{"compound": "ussingite (Na2AlSi3O8(OH))", "method": "r²SCAN", "conduction-band effective mass [m_0]": 0.51}
{"compound": "K3Tb2DyO6", "space_group": "C2/m, #12", "method": "r²SCAN", "conduction-band effective mass [m_0]": 0.67}
{"compound": "NiV2O6", "space_group": "Amm2", "method": "r2SCAN+U", "conduction-band effective mass [m_0]": 2.90}
{"compound": "BaZnOSe", "space_group": "P6_3mc, #186", "method": "r²SCAN", "conduction-band effective mass [m_0]": 0.24}
{"compound": "ZnMoF6", "space_group": "C2/m, #12", "method": "r2SCAN+U", "conduction-band effective mass [m_0]": 14.00}
{"compound": "RbAg2MnCl6", "space_group": "P-1, #2", "method": "r2SCAN+U+rVV10", "conduction-band effective mass [m_0]": 13.00}
{"compound": "NaBeSb", "space_group": "P6_3/mmc, #194", "method": "r²SCAN", "conduction-band effective mass [m_0]": 0.51}
{"compound": "C4H5AgN4O3", "space_group": "P2_1, #4", "method": "r2SCAN+rVV10", "conduction-band effective mass [m_0]": 2.90}